Calculated properties

1. the gas-phase dissociative ionization e⁻ + Ta(NtBu)(OH)3 → Ta(NtBu)(OH)2 + OH⁺ + 2 e⁻: B2GP-PLYP-D3(BJ)//ωB97X-D3(BJ) (remark: not checked against measurements) thermodynamic threshold energy at 0 K 18.39 eV
2. the gas-phase dissociative electron attachment e⁻ + CF3CHF → CF3CH⁻ + F, parent molecule: 1,2,2,2-tetrafluoroethyl radical: CCSD(T)//ωB97X-D3(BJ) (remark: not checked against measurements) thermodynamic threshold energy at 0 K 3.15 eV
3. HfF3(C2H4)⁻ + F dissociation channel of electron attachment to an isolated HfF4(C2H4) molecule: ωB97M-V//ωB97X-D3(BJ) (remark: not checked against measurements) thermodynamic threshold energy at 0 K 4.22 eV
4. gas-phase dissociative ionization e⁻ + ZrCpH3 → ZrH3 + Cp⁺ + 2 e⁻: B2GP-PLYP-D3(BJ)//ωB97X-D3(BJ) (remark: not checked against measurements) thermodynamic threshold energy at 0 K 13.04 eV
5. CF3CHCF3 + H⁻ channel of DEA to gaseous CF3CH2CF3, parent molecule: 1,1,1,3,3,3-hexafluoropropane: CCSD(T)//ωB97X-D3(BJ) (remark: not checked against measurements) thermodynamic threshold energy at 0 K 3.79 eV
6. gas-phase ion-pair formation e⁻ + Si(CH2SiMe3)F3 → SiF3⁻ + CH2SiMe3⁺ (rearranged) + e⁻: PBE0-D3(BJ)//ωB97X-D3(BJ) (remark: not checked against measurements) thermodynamic threshold energy at 0 K 8.38 eV
7. the gas-phase dissociative ionization e⁻ + SnF4(SMe2) → SnF3(SMe2)⁺ + F + 2 e⁻: ωB97M-V//ωB97X-D3(BJ) (remark: not checked against measurements) thermodynamic threshold energy at 0 K 12.09 eV
8. dissociative electron ionisation of an isolated GeF(NH2) molecule giving neutral Ge(NH2), F⁺ and 2 outgoing electrons: ωB97M-V//ωB97X-D3(BJ) (remark: not checked against measurements) thermodynamic threshold energy at 0 K 22.94 eV
9. dissociative electron attachment to gas-phase GeF(NH2) producing GeF⁻ and NH2: r2SCAN-D4//ωB97X-D3(BJ) (remark: not checked against measurements) thermodynamic threshold energy at 0 K 2.65 eV
10. gas-phase dissociative electron attachment e⁻ + GaBr3(OMe2) → GaBr2(OMe2)⁻ (as loosely held pieces) + Br: r2SCAN-D4//ωB97X-D3(BJ) (remark: not checked against measurements) thermodynamic threshold energy at 0 K 1.22 eV
11. electron attachment to an isolated CHF2OCH3 molecule with dissociation into neutral CHF2O and the CH3⁻ anion, parent molecule: difluoromethyl methyl ether: PBE0-D3(BJ)//ωB97X-D3(BJ) (remark: not checked against measurements) thermodynamic threshold energy at 0 K 3.81 eV
12. the gas-phase dissociative electron attachment e⁻ + SiHI → SiH⁻ + I: B2GP-PLYP-D3(BJ)//ωB97X-D3(BJ) (remark: not checked against measurements) thermodynamic threshold energy at 0 K 1.84 eV
13. gas-phase dissociative electron attachment e⁻ + AlMe2(OtBu) → AlMe(OtBu) + CH3⁻: r2SCAN-D4//ωB97X-D3(BJ) (remark: not checked against measurements) thermodynamic threshold energy at 0 K 3.36 eV
14. gas-phase ion-pair formation e⁻ + ZnHEt → ZnEt⁺ + H⁻ + e⁻: r2SCAN-D4//ωB97X-D3(BJ) (remark: not checked against measurements) thermodynamic threshold energy at 0 K 9.64 eV
15. the gas-phase dissociative ionization e⁻ + PEt → P + C2H5⁺ + 2 e⁻: PBE0-D3(BJ)//ωB97X-D3(BJ) (remark: not checked against measurements) thermodynamic threshold energy at 0 K 10.82 eV
16. RuFCl + F⁻ channel of DEA to gaseous RuF2Cl: r2SCAN-D4//ωB97X-D3(BJ) (remark: not checked against measurements) thermodynamic threshold energy at 0 K 0.41 eV
17. MoBr3⁻ + O dissociation channel of electron attachment to an isolated MoOBr3 molecule: ωB97M-V//ωB97X-D3(BJ) (remark: not checked against measurements; unsure, as CCSD(T) disagrees) thermodynamic threshold energy at 0 K 3.06 eV
18. the gas-phase dissociative electron attachment e⁻ + GeMeI3 → GeMeI2 + I⁻: PBE0-D3(BJ)//ωB97X-D3(BJ) (remark: not checked against measurements) thermodynamic threshold energy at 0 K -0.36 eV
19. ionizing electron–CF3SF5 collision yielding a SF4CF3 cation made of loosely bound fragments, neutral F and 2 free electrons in the gas phase, parent molecule: trifluoromethylsulfur pentafluoride: PBE0-D3(BJ)//ωB97X-D3(BJ) (remark: not checked against measurements) thermodynamic threshold energy at 0 K 11.02 eV
20. gas-phase dissociative electron attachment e⁻ + Te(SiMe3)F → TeF + SiMe3⁻: r2SCAN-D4//ωB97X-D3(BJ) (remark: not checked against measurements) thermodynamic threshold energy at 0 K 2.03 eV
21. the gas-phase dissociative electron attachment e⁻ + MoO2Cl2(SMe2) → MoO2Cl2⁻ + Me2S: ωB97M-V//ωB97X-D3(BJ) (remark: not checked against measurements) thermodynamic threshold energy at 0 K -2.23 eV
22. the gas-phase dissociative electron attachment e⁻ + SiH2(nPr) → SiH(nPr) + H⁻: ωB97M-V//ωB97X-D3(BJ) (remark: not checked against measurements) thermodynamic threshold energy at 0 K 1.96 eV
23. the gas-phase dissociative electron attachment e⁻ + SiH2FBr → SiH2Br + F⁻: B2GP-PLYP-D3(BJ)//ωB97X-D3(BJ) (remark: not checked against measurements) thermodynamic threshold energy at 0 K 3.11 eV
24. gas-phase dissociative ionization e⁻ + EtPO3H2 → CH3CHP(O)(OH)2⁺ (rearranged) + H + 2 e⁻, parent molecule: ethylphosphonic acid: B2GP-PLYP-D3(BJ)//ωB97X-D3(BJ) (remark: not checked against measurements) thermodynamic threshold energy at 0 K 10.49 eV